When TiCl4 adsorbed on clean Mo(110) (1.12 nm² supercell) is calculated with transition-state theory on rev-vdW-DF2//r2SCAN+rVV10 (remark: this method missed its lab check on desorption; the adsorbed molecule has a nearly broken bond), the activation energy of non-dissociative desorption at 250 °C (Arrhenius) is 3.52 eV, the base-10 logarithm of the rate constant for desorption of the intact molecule in s⁻¹ at 150 °C is -25.3, the base-10 logarithm of the rate constant for desorption of the intact molecule in s⁻¹ at 250 °C is -17.3, the base-10 logarithm of the rate constant for desorption of the intact molecule in s⁻¹ at 350 °C is -11.9 and the base-10 logarithm of the rate constant for desorption of the intact molecule in s⁻¹ at 450 °C is -8.0.

When the reaction Sc(acac)3(g) + 3 [Al(CH3)2Cl]2(g) → Al3Sc(s) + 3 Al(acac)Cl2(g) + 4 CH3CCH(g) + 10 H2(g) (acac: acetylacetonate) is calculated with optB88-vdW//rev-vdW-DF2 (remark: this method missed its lab check, putting depositions too far uphill), the E_elec(products) − E_elec(reactants) is 14.14 eV, the Δ_rG at 200 °C, p_i = 1 bar for every gas is 4.93 eV, the Δ_rG at 300 °C, p_i = 1 bar for every gas is 3.40 eV and the Δ_rG at 400 °C, p_i = 1 bar for every gas is 1.87 eV.

We ran r2SCAN meta-GGA on an O atom (bonded to 3 In and 1 Zn; 3.95 Å from the defect) at interstitial H (charge +1; as a hydroxyl; nearest metals Zn at 2.2 Å, In at 2.5 Å, In at 2.6 Å, In at 2.7 Å and In at 2.9 Å) in amorphous multicomponent oxide with In, Ga and Zn cations in a mole ratio of 10:1:1 (remark: not checked against measurements; a learned potential made the glass; without the cell's charged background, about 0.2 eV higher per unit of positive charge; with the core hole its sign may differ) and found that its O 1s binding energy shift without final-state effects, relative to the O average in the defect-free film is -0.23 eV and its ΔE_B(O 1s, initial state) with respect to the same site in the defect-free cell is 0.07 eV.

When C2H5* → CH3* + CH2* on Si-terminated tetragonal WSi2(112) is calculated with optB88-vdW//rev-vdW-DF2 (remark: not checked against measurements; the surface itself rearranges), the Δ_rE for separately adsorbed species is -0.05 eV.

When the reaction Ir(acac)(CO)2* → Ir(acac)(CO)* + CO* on Ir(211) (acac: acetylacetonate) is calculated with optB88-vdW//rev-vdW-DF2 (remark: the same calculation in rev-vdW-DF2 missed its lab check), the transition-state energy relative to the adsorbed reactant is 0.01 eV and the transition-state energy referenced to the vapour-phase reactant is -4.24 eV.

When a free-standing 1.13 nm thick (110) film of Al [Fm-3m] (8 atomic layers) is calculated with r2SCAN meta-GGA, the separation of atomic planes 1 and 2 from the top after relaxation is 1.323 Å, the separation of atomic planes 2 and 3 from the top after relaxation is 1.459 Å and the separation of atomic planes 3 and 4 from the top after relaxation is 1.402 Å.

When the yttrium interstitial in silicon-I (charge 0, spin 3/2, about Td symmetry, nucleus: Si with 4 Si at 2.35 Å, 5.97 Å from the atom with the most spin, mean of 12 alike) is calculated with r2SCAN on HSE06 geometries (remark: the ground state is unsure; probably depends on the cell's size; the isotropic part lacks core polarization), the ²⁹Si a_iso is -6.11 MHz and the b(²⁹Si) (A∥ = a + 2b) is -0.22 MHz.

We ran HSE06 hybrid DFT on the silver interstitial in magnesia [Fm-3m] (remark: a lower state may be missing; this method missed its lab check on levels) and found that its ZPL energy for hole capture by the 0 charge state is 5.65 eV, its reorganization energy for hole capture by the q = 0 defect is 0.79 eV, its mean phonon energy of the q → q + 1 hole-capture transition with q = 0 is 83 meV, its classical barrier ΔE_b for non-radiative hole capture in the 0 charge state is 7.51 eV, its peak photon energy emitted if hole capture by the 0 charge state is radiative is 4.86 eV and its free-to-bound emission linewidth at 300 K (hole capture in charge state 0) is 0.63 eV.

When NiAs-type IrSn is calculated with HSE06 hybrid DFT (remark: not checked against measurements), the product of bulk resistivity and electron mean free path for current along a, with constant mean free path is 9.96 ×10⁻¹⁶ Ω m², the ρλ along the c axis at constant λ is 15.8 ×10⁻¹⁶ Ω m² and the direction-averaged ρ₀λ product (constant mean free path approximation) is 11.4 ×10⁻¹⁶ Ω m².

We ran DFT (PBEsol) on Sc-doped tetragonal (P42/nmc) HfO2 with Sc on 12.5% of cation sites and compensating vacancies on 3.12% of O sites (epitaxial constraint: polar phase (111), biaxial strain -2%, orientation of lowest energy for this phase, 1 SQS, Hf28Sc4O62) (remark: the same calculation in r2SCAN+rVV10 missed its lab check; the tetragonal cell is distorted, and is tetragonal only on average) and found that its ε_r^S (static, mean) is 30.7, its static κ normal to the film at fixed strain, fourfold axis about 55° off the film normal is 35.8, its smallest principal component of the clamped static dielectric tensor is 22.0, its ε_2^S (static, ε_1^S ≤ ε_2^S ≤ ε_3^S, principal values) is 29.6 and its ε_max^S (static, largest principal value) is 40.6.

We ran DFT (PBEsol) on P on Si's site next to a vacancy of Si in 4H-SiC [P63mc] (in the lowest form on its migration path) (remark: a rival form or path lies close; not checked against measurements) and found that its trace of the relaxation volume tensor for q = -2, E_F at the VBM is 0.6 Å³ and its relaxation volume at charge -2, Fermi level at the bottom of the conduction band is 0.3 Å³.

When perovskite SrTiO3 with 4 Ca for Sr in 8 formula units (one quasi-random cell, (001) film at +2% biaxial strain, space group Pm, pseudocubic axes a ≤ b) is calculated with DFT (PBEsol) (remark: not checked against measurements; the perovskite cell's tilts and polarity may come from its cation order; for one orientation of the dopants; the cell is polar, so this may be a frozen ferroelectric's response; omits the quantum motion that keeps real SrTiO3 non-polar; includes local shifts around the defects), the polarization P from ionic displacements and formal charges is 36.9 μC/cm².